Within GGA-PBEsol, Cd substituting for In in In2GaAlTe4 (I-42m) (1 in 8) (remark: doubtful: the cell's symmetry or starting geometry may have kept it from a lower structure) is found to have a substitution energy of 0.54 eV.
Within rMS-RPBEl, the (100) facet of tin mercury selenide SnHg3Se4 (I-42m) (film 15.7 angstroms in thickness) (remark: doubtful: it includes the strain energy of another functional's geometry) is found to have a surface energy σ of 0.11 J/m^2.
Within r²SCAN+D3(BJ), a freestanding sheet of ClOV (Pmmn) (1 ML) is found to have an IP of 5.75 eV.
The neutral hydrogen interstitial in tantalum molybdenum nitride Ta5MoN6 (P31m) (36-site supercell) was studied in GGA-PBEsol, where its density of states within about 0.4 eV of the Fermi energy equals 0.359 states/eV per atom.
The (001) surface of Pt2SnBi (Pmmn) (14.8 Å film) was studied in r²SCAN, where its mean nearest-neighbour distance equals 2.747 Å, its vertical distance between the film's topmost and bottommost nuclei equals 13.34 Å and its shortest nearest-neighbor distance equals 2.686 Å.
Within WC, the (100) surface of YSc2N3 (Cmcm) (17.1 Å film) is found to have a CBM depth below vacuum of 2.70 eV.
Al substituting for Zn (next to 4 Au, 4 Ir and 6 Zn) in Ir2AuZn3 (P4/mmm) (1 in 12) was studied in r²SCAN+SOC (remark: doubtful), where its density of states within about 0.4 eV of the Fermi energy equals 0.279 states/eV per atom.
Within r²SCAN, the (100) facet of indium aluminum antimonide InAl2Sb3 (C2) (film 13.3 angstroms in thickness) is found to have an IP of 4.95 eV.
Indium at the palladium position (next to 4 Ag and 8 Pd) in Pd-Ag compound Pd4Ag (C2/m) (site fraction 1/28) was studied in r²SCAN, where its density of states within about 0.4 eV of the Fermi energy equals 1.244 states/eV per atom.
Within optB88-vdW, the (001) facet of Mn-Fe-Ni compound MnFe3Ni2 (C2/m) (film 5.2 angstroms in thickness) is found to have a density of states within about 0.2 eV of the Fermi energy of 0.916 states/eV per atom, a spin polarization near E_F of -47.04 % and a highest spin moment of any atom of 3.573 μB.
Within vdW-DF3-opt2, the neutral oxygen interstitial in silver gallium selenide AgGa2Se4 (P-42m) (28-site supercell) is found to have a density of states within about 0.4 eV of the Fermi energy of 0.305 states/eV per atom.
GeMgO6SiZn (Cc) was studied in revTPSS, where its CBM effective mass equals 0.37 m_0.